Computed values

Compound & System & Method & Remark & Result \\
\hline
pristine Co(0001) & Cl atom (bonded to 3 Co of the surface) of the adsorbed product of the step SiCl4 → SiCl3* + Cl*, coverage 1.19 × 10¹⁴ cm⁻² & PBEsol ΔSCF on r2SCAN+rVV10 geometries & its lab check passed, but had no case like this; the product may have lower forms & core-level Cl 2p3/2 binding energy (from the Fermi level, calibrated to one measured line) 198.68 eV \\
Si(100)-(2×1) with one OH and one H coadsorbed on each dimer in a non-alternating arrangement along the row & Cl atom (bonded to Si of the surface) of reacted PCl3 (split into Cl2P (on Si) and Cl (on Si)), coverage 0.85 × 10¹⁴ cm⁻² & r2SCAN ΔSCF on r2SCAN+rVV10 geometries & its lab check passed, but had no case like this; the surface is metastable, as it has a lower form; other products may be lower & core-level Cl 2p3/2 binding energy (from the vacuum level of the adsorbate-free surface, calibrated to one measured line) 203.90 eV \\
α-quartz SiO2(0001) with 9.7 geminal silanols per nm² & Cl atom (bonded to Si; one of 2 alike) of intact adsorbed SiCl2, coverage 0.70 per nm² & HSE06 ΔSCF on r2SCAN+rVV10 geometries & its lab check passed, but had no case like this & core-level Cl 2p3/2 binding energy (from the vacuum level of the adsorbate-free surface, calibrated to one measured line) 204.49 eV \\
aminated monoclinic HfO2(001), with 3.8 bridging NH2 and 3.8 bridging OH per nm² & Cl atom (bonded to Hf of the surface; accepting an H bond from N, accepting an H bond from O) of reacted HCl (split into Cl (on Hf) and H (on O)), coverage 0.95 per nm² & PBEsol ΔSCF on r2SCAN+rVV10 geometries & its lab check passed, but had no case like this; the surface is metastable, as it has a lower form; other products may be lower & core-level Cl 2p3/2 binding energy (from the vacuum level of the adsorbate-free surface, calibrated to one measured line) 202.35 eV \\